GGA-PBE predicts that BaHf2O6Sr (space group Cmmm) has a formation energy of -3.39 eV atom⁻¹.
GGA-PBE gives Li2NbO6Ta (space group C2/m) (remark: doubtful: it includes the strain energy of another functional's geometry) a formation energy of -2.59 eV atom⁻¹.
Measurements on Al2O3 (δ) find a formation enthalpy of -1665 kJ/mol (298 K). PW91 gives θ-Al2O3 (space group C2/m) a formation energy of -3.03 eV atom⁻¹.
PET-OMAD-S (machine-learned potential) predicts that Hf3MoN6Ti2 (space group Pm) has a formation energy of -1.66 eV atom⁻¹.
LDA gives a sheet of GeSb2Se4 (space group R3m) (1 layer) (remark: doubtful: it includes the strain energy of another functional's geometry) a formation energy of -0.17 eV atom⁻¹.
PET-OMat-S (machine-learned potential) predicts that Si4TaTi (space group Pmma) has a formation energy of -0.42 eV atom⁻¹.
r²SCAN gives SSe2TeZn4 (space group Pmm2) a formation energy of -0.78 eV atom⁻¹.
GGA-PBEsol predicts that Br4Cs2GeI2Pb (space group I4/mmm) has a formation energy of -1.25 eV atom⁻¹.
PBE+D3(BJ) gives 4Hb-tantalum diselenide (space group P63/mmc) a formation energy of -0.81 eV atom⁻¹.
GGA-PBEsol gives Al2As3Ga2InP2 (space group Pm) a formation energy of -0.35 eV atom⁻¹.
LDA predicts that Ag2Al2SSe3 (space group C2) has a formation energy of -0.66 eV atom⁻¹.
GGA-PBEsol gives GeO8SiSn2 (space group Cmm2) a formation energy of -1.97 eV atom⁻¹.
PET-MAD-S 1.6 (machine-learned potential) predicts that Au2Ta5Zr (space group P-4m2) has a formation energy of -0.08 eV atom⁻¹.
SevenNet-0 (machine-learned potential) gives O6PbSrTi2 (space group Fm-3m) a formation energy of -2.75 eV atom⁻¹.
vdW-DF-C09 gives O10Ti5V (space group Amm2) (remark: doubtful: it includes the strain energy of another functional's geometry) a formation energy of -3.15 eV atom⁻¹.
GGA-PBE gives O6Si2Ti (space group C2) (remark: doubtful: it includes the strain energy of another functional's geometry) a formation energy of -2.77 eV atom⁻¹.
PBEsol+D3(BJ) predicts that AsGa2InP2 (space group Imm2) (remark: doubtful: it includes the strain energy of another functional's geometry) has a formation energy of -0.24 eV atom⁻¹.
Experimentally, ZnGeP2 (I-42d) has a formation enthalpy of -96.7 kJ/mol. GGA-PBEsol gives chalcopyrite ZGP (space group I-42d) a formation energy of -0.21 eV atom⁻¹.
GGA-PBEsol predicts that GeHfN4Sn2 (space group Cm) (remark: doubtful) has a formation energy of -0.45 eV atom⁻¹.
r²SCAN gives CGe3Si6Sn2 (space group Cm) a formation energy of 0.27 eV atom⁻¹.
GGA-PBEsol predicts that Al2InGa3Sb6 (space group Cm) has a formation energy of -0.11 eV atom⁻¹.
PBE+D3(BJ) predicts that In4SSe3 (space group Cm) has a formation energy of -0.51 eV atom⁻¹.
PET-MAD-S 1.6 (machine-learned potential) gives AgAlF6KRb (space group F-43m) a formation energy of -3.08 eV atom⁻¹.
PET-MAD-S 1.6+D3(BJ) (machine-learned potential) predicts that a sheet of BiInSb4Te9 (space group Cm) (1 layer) has a formation energy of -0.15 eV atom⁻¹.